DFT results

one argon atom introduced into the amorphous MoN structure, ensemble average over cells, no zero-point contribution by DFT (r2SCAN) (remark: not checked against measurements; the glass itself settled at a site, which makes this unsure; a saddle's energy may be too low, if the glass itself settled; a most stable site has a host atom moved to another place, and a lower one may have been missed; leaves out a cell with no converged saddle; for H in metallic glasses such barriers are mostly above the measured ones; a learned potential made the glass) -> activation energy for diffusion 5.06 eV